(010) Ti$_4$In surface in Immm, 3.9 Å film by HSE → work function φ 3.5 eV
(010) MoIr$_5$ surface in C2/m, 5.8 Å film by HSE → work function φ 5.1 eV
MgAgCu$_2$, film with its surfaces parallel to the (100) planes, about 10 Å thick ({110} on the underlying tetragonal axes), with Pd for the outermost Ag by r²SCAN (remark: doubtful) → work function φ 4.1 eV
ordered W$_{0.5}$Mo$_{0.5}$Pt$_2$, film with its surfaces parallel to the (110) planes, about 8 Å thick, with V for the outermost Mo by HSE12s → work function φ 5.0 eV
(11$\bar{2}$0) ZrCuGa surface in P$\bar{6}$m2, 4.1 Å film by r²SCAN+D3(BJ)-ATM → work function φ 4.3 eV
(110) Mg$_5$Rh$_4$Pt surface in P4/mmm, 8.7 Å film by OFR2 → work function φ 4.3 eV
CrFe2Al in P4/mmm, (110) surface, 7.8 Å film by GGA-PBEsol (remark: doubtful) → work function φ 4.9 eV
(101) PdAuIn$_4$ surface in P4/mmm, 14.9 Å film by DFT-LDA → work function φ 4.3 eV